First-principles data

monoclinic Ba₂PtAg₂ (space group C2/m) was studied in r²SCAN, where its mean Bader basin volume (Ba) equals 29.6 Å³, its mean Bader basin volume (Pt) equals 32.5 Å³ and its mean Bader basin volume (Ag) equals 31.3 Å³.
Within r2SCAN+rVV10, monoclinic ordered GeSe₁.₅S₀.₅ (space group Cm) is found to have a mean Bader basin volume (Ge) of 14.7 Å³, a mean Bader basin volume (Se) of 35.9 Å³ and a mean Bader basin volume (S) of 32.8 Å³.
hexagonal YSc₆Hf₂ (space group P-6m2) was studied in r²SCAN, where its mean Bader basin volume (Y) equals 28.4 Å³, its mean Bader basin volume (Sc) equals 20.8 Å³ and its mean Bader basin volume (Hf) equals 34.5 Å³.
Within r²SCAN, tetragonal Zr₂Ir (space group I4/mcm) is found to have a mean Bader basin volume (Zr) of 17.3 Å³ and a mean Bader basin volume (Ir) of 26.4 Å³.
tetragonal MoNiRu₂ (space group P4/mmm) was studied in r²SCAN, where its mean Bader basin volume (Mo) equals 12.6 Å³, its mean Bader basin volume (Ni) equals 11.1 Å³ and its mean Bader basin volume (Ru) equals 14.6 Å³.
tetragonal Sr₂YCu₂CrO₈ (space group P4/mmm) was studied in r2SCAN+U, where its mean Bader basin volume (Sr) equals 15.8 Å³, its mean Bader basin volume (Y) equals 11.8 Å³, its mean Bader basin volume (Cu) equals 9.2 Å³, its mean Bader basin volume (Cr) equals 6.2 Å³ and its mean Bader basin volume (O) equals 11.9 Å³.
Within r2SCAN+rVV10, tetragonal Cs₂CdI₂Cl₂ (space group I4/mmm) is found to have a mean Bader basin volume (Cs) of 37.8 Å³, a mean Bader basin volume (Cd) of 17.0 Å³, a mean Bader basin volume (I) of 54.8 Å³ and a mean Bader basin volume (Cl) of 29.6 Å³.
monoclinic Rb₆AlSb₃ (space group P2₁/m) was studied in r2SCAN+rVV10, where its mean Bader basin volume (Rb) equals 31.6 Å³, its mean Bader basin volume (Al) equals 16.1 Å³ and its mean Bader basin volume (Sb) equals 63.7 Å³.